DFT results

compound, case, functional, remark, result
gas-phase ligand exchange between Nb(CH3)3Cl2 and SiH2Cl2 to form Nb(CH3)2Cl3 and SiH2ClCH3, -, ωB97M-V//ωB97X-D3(BJ), not checked against measurements, "enthalpy change from reactants to products at 298 K -61.1 kJ mol⁻¹; ΔG_rxn (100 °C, 1 bar) -62.4 kJ mol⁻¹; ΔG_rxn (200 °C, 1 bar) -63.4 kJ mol⁻¹; ΔG_rxn (300 °C, 1 bar) -64.5 kJ mol⁻¹; ΔG_rxn (400 °C, 1 bar) -65.7 kJ mol⁻¹"
the gas-phase reaction Si(CH3)3(N(CH3)2) + SiF(OSiH3)3 → SiF(CH3)3 + Si(OSiH3)3(N(CH3)2), second reactant: a molecular model of a fluoride; surface modeled: silica, ωB97M-V//ωB97X-D3(BJ), not checked against measurements, "enthalpy change from reactants to products at 298 K -19.0 kJ mol⁻¹; ΔG_rxn (100 °C, 1 bar) -18.8 kJ mol⁻¹; ΔG_rxn (200 °C, 1 bar) -18.7 kJ mol⁻¹; ΔG_rxn (300 °C, 1 bar) -18.6 kJ mol⁻¹; ΔG_rxn (400 °C, 1 bar) -18.5 kJ mol⁻¹"
the gas-phase reaction MoO2F → MoO2 + F, -, ωB97M-V//PBE0-D3(BJ), -, molar enthalpy of reaction at 298 K 568.4 kJ mol⁻¹
the gas-phase reaction Al(C2H5)2(CH3O) → AlH(C2H5)2 + HCHO, -, r²SCAN+rVV10//PBE0-D3(BJ), not checked against measurements, molar enthalpy of reaction at 298 K 235.9 kJ mol⁻¹
gas-phase reaction In(OtBu)3 + H2O → In(OH)(OtBu)2 + tBuOH, -, PBE0-D3(BJ), not checked against measurements, "reaction enthalpy change, ΔH_rxn (298 K) 7.5 kJ mol⁻¹; ΔrS(298 K, 1 bar) 46 J/(mol K)"
gas-phase reaction CH3CH2CCH → CH2CCH + CH3, -, rev-vdW-DF2//PBE0-D3(BJ), -, molar enthalpy of reaction at 298 K 311.6 kJ mol⁻¹
the gas-phase reaction SiCl3OCH(CH2N(CH3)2)(CH3) → SiCl3OCH(CH2NCH3)(CH3) + CH3, -, r²SCAN-D4//PBE0-D3(BJ), not checked against measurements, molar enthalpy of reaction at 298 K 274.9 kJ mol⁻¹
gas-phase reaction Sr(hfac)2 + H2O → Sr(OH)(hfac) + Hhfac, hfac: hexafluoroacetylacetonato, PBE0-D3(BJ), not checked against measurements, "reaction enthalpy change, ΔH_rxn (298 K) 147.8 kJ mol⁻¹; ΔrS(298 K, 1 bar) 56 J/(mol K)"